DFT results

When a Bi–F defect pair (Bi$_\text{Ge}$–F$_\text{i}$) in diamond-cubic Ge [Fd$\bar{3}$m, no. 227] (at the experimental lattice parameters, charge state 0) is calculated with DFT (r2SCAN) (remark: such values missed their lab check; one k-point can split like atoms by about 0.3 eV), the initial-state contribution to the Ge 2p XPS binding-energy shift from the pristine crystal, averaged over 3 atoms 6.2 Å from the defect centre is -0.17 eV.
When a F–Y defect pair (FO–YGe) in α-quartz GeO$_{2}$ (charge state -2) is calculated with DFT (r2SCAN) (remark: such values missed their lab check), the ΔE$_{B}$(Ge 2p) w.r.t. perfect bulk (initial-state approx., 1 atom, 3.7 Å from defect center) is -1.30 eV, the ΔE$_{B}$(Ge 2p) w.r.t. perfect bulk (initial-state approx., 1 atom, 3.9 Å from defect center) is -0.94 eV, the ΔE$_{B}$(O 1s) w.r.t. perfect bulk (initial-state approx., 1 atom, 3.9 Å from defect center) is -1.86 eV and the ΔE$_{B}$(Ge 2p) w.r.t. perfect bulk (initial-state approx., 1 atom, 4.4 Å from defect center) is -1.50 eV.